HSE predicts that an N atom (bonded to 1 N at 1.51 Å and 2 Si at 1.72 to 1.82 Å; 2.6 Å from the defect's centre; 3.5 Å into the amorphous Si3N4 from the interface) at interstitial O (charge 0; 2.4 Å into the amorphous Si3N4 from the interface) in a stack of SiO2/Si3N4 (remark: one small model of the interface; atoms move off their sites) has an IAO partial charge on N in the ground state of -0.73 e.